Formula & Symmetry & Method & Remark & Formation energy referenced to the Cm phases of Cu$_{2}$ZnIn$_{2}$Se$_{5}$ and Cu$_{2}$ZnIn$_{2}$S$_{5}$ [meV per atom] \\
\hline
In$_{2}$ZnCu$_{2}$Se$_{2}$S$_{3}$ & Cm, monoclinic & r²SCAN+D4 & doubtful: it includes the strain energy of another functional's geometry & 6.814 \\